We ran HSE06-D3(BJ)//r2SCAN+rVV10 on the etch step *Hf + *OH + HF(g) + HF(g) → *Hf-F + HF(g) + H2O(g) (HF turning OH into H2O, with a second HF as the proton's relay) on OH-terminated a-HfO<sub>2</sub>, 6.7 OH/nm² (1.19 nm² cell) (remark: not checked against measurements; a better way to the gas may need less; one patch of a glass that a learned potential made) and found that its desorption energy of both gaseous products is 1.87 eV.
When the etch step (*O)SiF3 + HF(g) + H2O(g) → *OH + H2O(g) + SiF4(g) (HF breaking the last Si-O back bond, with H2O as the proton's relay; once the site has reacted with 2 HF) on NH<sub>2</sub>-terminated α-cristobalite SiO<sub>2</sub>(101) at 4.9 NH<sub>2</sub> nm⁻² (1.63 nm² cell) is calculated with r2SCAN+rVV10 (remark: not checked against measurements; a better way to the gas may need less; the surface is metastable, as it has a lower form), the desorption energy of both gaseous products is 1.02 eV.